With r²SCAN, we obtain for a free-standing 0.44 nm diameter [2-1-10] nanowire of Ru (P63/mmc) (3 atoms per repeat, 300 K, current along the wire) (remark: not checked against measurements; magnetic here, unlike the bulk, perhaps spuriously) a G_ball of 3.35 G₀, a ballistic conductance per unit area of 1.73 ×10¹⁵ S/m², a ratio of ballistic conductance per cross-sectional area to that of the bulk of 1.18, a conductivity ratio σ/σ_bulk assuming equal, constant relaxation times of 1.08 and a majority-spin fraction of the ballistic conductance of 50 %.
Calculations on Pd(i) in wurtzite GaN (chemical potentials referenced to the elemental phases) with r2SCAN with HSE06 band edges (remark: a lower state may be missing; not checked against measurements) yield a formation energy (E_F = E_g/2) of 6.22 eV and a lowest-formation-energy charge state at midgap of 0.00 e.
With HSE06, we obtain for Vac(N) in wurtzite AlN (No. 186) (charge-state-specific ground-state geometry) (remark: not checked against measurements) a formation energy change ΔE_form of the defect in charge state 0 for a -1.5% hydrostatic change in cell volume of -10 meV, a formation energy change ΔE_form of the defect in charge state 0 for a +1.5% hydrostatic change in cell volume of 0 meV, a strain-induced shift in formation energy under -2% in-plane biaxial strain on (001), charge state q = 0 of -146 meV, a strain-induced shift in formation energy under +2% in-plane biaxial strain on (001), charge state q = 0 of -30 meV, a formation energy at -1% strain under [100] uniaxial stress relative to the unstrained crystal, charge state 0, energetically most favourable orientation of -49 meV and a formation energy at +1% strain under [100] uniaxial stress relative to the unstrained crystal, charge state 0, energetically most favourable orientation of -20 meV.
Calculations on an N atom (in H9NSi3; bonded to 3 Si, and to Ti of the surface) of reacted trisilylamine (rearranged) on bare TiN(100) surface (coverage 0.86 × 10¹⁴ cm⁻²) with r2SCAN on r2SCAN+rVV10 geometries (remark: other products may be lower) yield a Bader charge on N in the ground state of -2.24 e, a Bader atomic charge q(N) in the core-hole final state, hole charge counted of -1.73 e and a change in adsorbate Bader electron population from the ground state to the core-hole state (overestimates electron transfer) of 0.50.
Calculations on Cl in place of one Rh atom 3.3 Å below the Si-terminated MnP-type RhSi(011) surface (axes b < a < c, Cl relaxes off the site) with rev-vdW-DF2 (remark: this method missed its lab check on pure metals; a whole plane shifted sideways, so it may depend on the slab's size) yield a reaction energy for substituting Cl for Rh, consuming HCl(g) and yielding ½ H2(g) and Rh(s) of 4.22 eV.
Calculations on phosphorus replacing aluminum at the intrinsic stacking fault on the (111) plane in Al (No. 225) with PBEsol on rescaled r2SCAN geometries (VASP) (remark: not checked against measurements) yield a segregation energy at the site closest to the fault plane (negative = bound) of -0.086 eV.
Calculations on the reaction Ni(iPr-dad)2(g) + SiH3CH3(g) → NiSi(s) + 11/3 CH3CCH(g) + 2 CH3CN(g) + 2 HCN(g) + 23/3 H2(g) (iPr-dad: 1,4-diisopropyl-1,4-diazabutadiene) with rev-vdW-DF2 (remark: this method missed its lab check, putting depositions too far uphill) yield a reaction energy from total electronic energies of 13.75 eV, a free energy change of the reaction at 200 °C, 1 bar of each gas of 2.16 eV, a free energy change of the reaction at 300 °C, 1 bar of each gas of 0.17 eV and a free energy change of the reaction at 400 °C, 1 bar of each gas of -1.85 eV.
With transition-state theory on optB88-vdW//r2SCAN+rVV10, we obtain for MoCl5 adsorbed on a full inhibitor layer of benzotriazole (bound by benzotriazole → C6H5N3*; 2.0 per nm²), less one molecule per cell, on pristine W(110) (surface cell area 1.48 nm², p = 10 Pa) (remark: not checked against measurements; with estimated vibrations) a log10 of the equilibrium fractional coverage by the intact molecule at 400 °C, ignoring reactions of 0.0.
With RPBE ΔSCF on r2SCAN+rVV10 geometries, we obtain for a Cl atom (bonded to Ir of the surface) of adsorbed atomic Cl on O-covered Ir(111) (0.25 ML, fcc sites, 2×2) (coverage 0.98 × 10¹⁴ cm⁻²) a binding energy of the Cl 2p3/2 photoemission line (zero at the Fermi level, calibrated using one measured line) of 196.98 eV.
Calculations on a Ga atom (bonded to 4 O; 2.77 Å from the defect) at interstitial H (charge +1; as a hydroxyl; nearest metals In at 2.5 Å, In at 2.7 Å, In at 2.7 Å, Ga at 2.7 Å and Ga at 2.8 Å) in amorphous InGaZnO4 with r²SCAN (remark: such values missed their lab check; a learned potential made the glass) yield a ⁷¹Ga NMR quadrupolar coupling parameter C_Q of -11.5 MHz and a η (EFG) of 0.87.
Calculations on CH3N(C)CH2CH2N(C)CH3 adsorbed on the Al/Co-terminated CoAl(110) surface with RPBE//rev-vdW-DF2 (remark: the same calculation in rev-vdW-DF2 missed its lab check) yield an E_f [CH4(g)/NH3(g)/H2(g) reference] of 7.73 eV.
Calculations on the reaction Mo(NtBu)2(NMe2)2 → Mo(NtBu)(NMe2)2* + NtBu* (Mo(NtBu)2(NMe2)2 = bis(tert-butylimido)bis(dimethylamido)molybdenum) at a full inhibitor layer of butanal (bound by butanal → C4H7O* + ½ H2; 5.9 per nm²), less one molecule per cell, on pristine Mo(110) (surface cell area 1.54 nm², p = 10 Pa) with transition-state theory on r2SCAN+rVV10 (remark: not checked against measurements; a structure isn't fully relaxed; a surface atom is drawn up, over an unknown barrier; from a constrained structure, not a true saddle; its electronic state is in doubt; the final products' energy is unknown; with estimated vibrations) yield a log10 of the site-normalized net reaction rate in s⁻¹ at 150 °C, with competing channels neglected of -75.5, a log10 of the site-normalized net reaction rate in s⁻¹ at 250 °C, with competing channels neglected of -62.3 and a log10 of the site-normalized net reaction rate in s⁻¹ at 350 °C, with competing channels neglected of -53.3.
Calculations on a Si atom (bonded to 4 O at 1.61 to 1.62 Å; 4.7 Å into the amorphous SiO2 from the interface at the C face (000-1) of 4H-SiC) in a stack of SiO2 on 4H-SiC(0001) and (000-1) (model 2) with HSE06 ΔSCF (remark: atoms' shifts narrowly missed their lab check; one small model of the interface; the frozen core made Si's shifts 12% too large in test molecules; includes this model's interface dipole) yield a core-level shift (CLS) of Si 2p from its mean binding energy at interior sites of the 4H-SiC of 2.85 eV.
Calculations on Mg(i) in monoclinic HfO2 with DD-RSH-CAM (remark: the guest may have taken a host atom's site; this charge state isn't settled) yield a closest magnesium–oxygen distance, charge state -2 of 1.92 Å.
With r²SCAN, we obtain for substitutional hydrogen on an oxygen site, H_O, in amorphous indium gallium zinc oxide (In:Ga:Zn = 1:3:2) (charge +1, H coordinated by Zn at 1.66 Å and In at 2.07 Å, nearest-neighbour O of H at 2.76 Å) (remark: a learned potential made the glass; this method's wavenumbers just missed their lab check) a frequency of the highest harmonic H mode of 1411 cm^-1 and a Bader atomic charge of H of -0.44 e.
Calculations on the reaction SiCl4 → SiCl3* + Cl* on dried a-SiO2 with strained, exposed Si sites and 1.4 free OH/nm² (lateral cell area: 1.45 nm²) with optB88-vdW//r2SCAN+rVV10 (remark: r2SCAN+rVV10 missed its lab check on barriers; one patch of a glass that a learned potential made; the slab has a lower form) yield a ΔE‡ (from the adsorbed state) of 1.09 eV and an apparent barrier (transition state vs. separated reactants) of 0.35 eV.
Calculations on the reaction H* + H* → H2(g) (recombinative desorption) at the two atoms of one dimer (Si-H and Si-H) on H-covered Si0.75Ge0.25(001)-2×1 (2.41 nm² slab cell) with transition-state theory on HSE06-D3(BJ)//r2SCAN+rVV10 (remark: r2SCAN+rVV10 missed its lab check on barriers; one random arrangement of the alloy) yield a log10 of the rate constant in s⁻¹ at 400 °C of -5.8, a log10 of the rate constant in s⁻¹ at 600 °C of -1.4, a log10 of the rate constant in s⁻¹ at 800 °C of 1.4 and a log10 of the rate constant in s⁻¹ at 1000 °C of 3.3.
Calculations on the exchange reaction SiH2I2(g) + SiH3N(CH3)2(g) → SiHI2N(CH3)2(g) + SiH4(g) with transition-state theory with Eckart tunneling on r2SCAN-D4//ωB97X-D3(BJ) (remark: not checked against measurements; part of the path wasn't followed, so the barrier may be higher) yield a log10 of the high-pressure-limit rate constant (cm³ molecule⁻¹ s⁻¹) at 100 °C of -26.0, a log10 of the high-pressure-limit rate constant (cm³ molecule⁻¹ s⁻¹) at 200 °C of -23.9, a log10 of the high-pressure-limit rate constant (cm³ molecule⁻¹ s⁻¹) at 300 °C of -22.5 and a log10 of the high-pressure-limit rate constant (cm³ molecule⁻¹ s⁻¹) at 400 °C of -21.5.
Calculations on the reaction Si-O + H2O → Si-OH + H-O of one molecule with one Si-O bond in a-CaMgSi2O6 (at one typical 1.62 Å bond of the attacked SiO4 unit, leaving O shared by 1 Si and 2 Ca, its other bonds at 94° and 108° to this one) with PBE0-D3(BJ) on r2SCAN+rVV10 geometries (remark: the same calculation in r2SCAN+rVV10 missed its lab check on reaction energies; a learned potential made the glass; other bonds change too; the search is unsure in glasses with a metal) yield a reaction energy ΔE referenced to the isolated molecule and the bare glass, negative if favorable of -0.24 eV.
With r2SCAN-D4//ωB97X-D3(BJ), we obtain for the ZnF + Br channel of gas-phase ZnFBr dissociation (remark: not checked against measurements) a 0 K bond dissociation energy of 3.85 eV.
With RPBE on r2SCAN geometries, we obtain for Ag on N's site in TaN (P-6m2) (rich limits set by the pure elements or spontaneous vacancies, ignoring other compounds) (remark: not checked against measurements; may not be converged with the cell's size) a dissolution energy of Ag from bulk Ag (Ta-rich) of 9.67 eV and a dissolution energy of Ag from bulk Ag (N-rich) of 11.56 eV.
With r²SCAN, we obtain for the Cl_O defect in a-In-Ga-Zn-O with a cation ratio of In:Ga:Zn = 4:1:1 (for E_F at the conduction band minimum and ½Cl2 and ½O2 reservoirs, at the oxygen site formerly bound to indium at 2.11, 2.11 and 2.11 Å) (remark: a learned potential made the glass; not checked against measurements; one site in one model; may include the glass's own relaxation; in a larger cell the conduction band may take its electrons) a formation energy in charge state -1 of 3.56 eV.
Calculations on Zr(Ga) in zinc blende GaP (No. 216) with r²SCAN yield a closest zirconium–phosphorus distance, charge state +1 of 2.51 Å, an off-center displacement of Zr (charge state +1) of 0.16 Å, a closest zirconium–phosphorus distance, charge state 0 of 2.51 Å, an off-center displacement of Zr (charge state 0) of 0.11 Å, a closest zirconium–phosphorus distance, charge state -1 of 2.49 Å and an off-center displacement of Zr (charge state -1) of 0.01 Å.
With transition-state theory on r2SCAN+rVV10, we obtain for the etch step (*N)2(*NH)SiBr + HF(g) → (*N)2(*NH)SiF + HBr(g) (HF replacing Br) on (0001)-oriented β-Si3N4 covered by NH2 and NH species at respective areal densities of 6.0 and 6.0 per nm² (periodic slab with a lateral area of 1.50 nm²) (remark: this method missed its lab check on barriers) a log10 of the elementary-step rate per free surface site in s⁻¹ from the gas at p = 1 Torr and T = 250 °C of -4.0, a log10 of the elementary-step rate per free surface site in s⁻¹ from the gas at p = 1 Torr and T = 600 °C of -1.0, a log base 10 of the per-second reaction rate constant of the adsorbed species at 25 °C of -11.7, a log base 10 of the per-second reaction rate constant of the adsorbed species at 250 °C of -0.9 and a log base 10 of the per-second reaction rate constant of the adsorbed species at 600 °C of 5.0.
With rev-vdW-DF2//r2SCAN+rVV10, we obtain for the reaction GeH3* → GeH2* + H* (decomposition of an adsorbed fragment; the group's H moves to a surface Ge atom that is bonded to its site, and its Ge atom bonds to a surface Ge atom that is bonded to its site) at neighbouring atoms of two dimers in one row (Ge-GeH3 and Ge-H) on Ge(001) 2×1 surface without co-adsorbates (2.56 nm² slab cell) (remark: not checked against measurements) a reaction energy into the product at the optimal site identified of -0.22 eV.
With transition-state theory on ωB97M(2)//PBE0-D3(BJ) with Lindemann falloff, we obtain for the gas-phase reaction SiBr3N(CH3)2 → CH3NCH2 + SiHBr3 (remark: the same calculation in ωB97M-V missed its lab check on main-group rates) a lg(k/s⁻¹) at 300 °C in 100 Pa of N2 of -15.7.
With rev-vdW-DF2, we obtain for P2 surface species on a NbSi2(10-12) slab with silicon termination (remark: the surface itself rearranges) a d_min(P–Si), adsorbate P to surface Si of 2.29 Å, a d_min(P–Nb), adsorbate P to surface Nb of 2.53 Å and a P–P bond length in the adsorbate of 2.28 Å.
With r2SCAN+rVV10, we obtain for the perovskite phase of SrTiO3 (film orientation: (110), biaxial strain: -0.5%, space group: Cm, No. 8) (remark: not checked against measurements; its symmetry isn't settled) a total-energy difference (strained minus stress-free cell) of 2.4 meV per formula unit and an average in-plane normal stress (positive in tension) of -1.5 GPa.
With r2SCAN+rVV10, we obtain for the band of the bend of OH bonded to Si (one mode per cell) at the reacting site after the step O-H* + MoO2Cl2 → O-MoO2Cl* + HCl on (2×1)-reconstructed Si(100) surface with each dimer capped by one OH and one H and all OH on the same side of the row (lateral cell size 1.2 nm²) (remark: not checked against measurements; this method's intensities are noisy on Si and Ge, and weak ones by twofold or more; the product may have lower forms) an integrated IR absorption intensity per cell, polarised along the surface normal of 98 km/mol.
With LC-ωPBE-D3(BJ)/SMD//B3LYP-D4 with no outer waters, we obtain for the 2-electron reduction of aqueous [SnF(OH)4(H2O)]⁻ to [SnF(OH)2]⁻ with uptake of 2 H⁺ and loss of 3 H2O (remark: the same calculation in ωB97M-V/SMD missed its lab check; the method's mean absolute error on like measurements is 0.44 V) an E°_red (vs. SHE) of 0.20 V.
Calculations on the aqueous cleavage of the Zn-O bond of Zn(OH)(H2O)2-OZn(OH)(H2O)2 (a cluster model of an oxide of In, Ga, Zn or Sn, such as IGZO or ITO) by water (helped by NH3) (3 further explicit waters, etchant at 1 mol/L, hydrolysis) with r2SCAN-D4/SMD//B3LYP-D4 (remark: this method missed its lab check; the change with temperature is unreliable; the metal has fewer neighbors than in many solids, so may react far more easily than its film; the metal may hold too few waters; ωB97M-V's barriers on metals are below measured ones; forms with a further bridge, which can be much lower, were left out) yield a log10(k_Eyring/s⁻¹) per bond at 80 °C with 1 mol/L etchant of 3.6.
Calculations on anatase-type TiO2 with Ti-site co-doping by 2 Sc and 1 Mo per 8 formula units (lowest-energy ordering found, stress-free Cm structure, ideal anatase setting with a ≤ b, clamped single-domain response at 0 K) with r2SCAN+rVV10 with PBEsol's Born charges and ε∞ (remark: this method missed its lab check; the cell is polar, so this may be a frozen ferroelectric's response) yield an ε_r along a between E = −1 and +1 MV/cm of 73.3, an a-axis polarisation induced by a field of 1 MV/cm of 6.40 μC cm⁻² and an energy storage density at 1 MV/cm along the a axis of 2.73 J/cm³.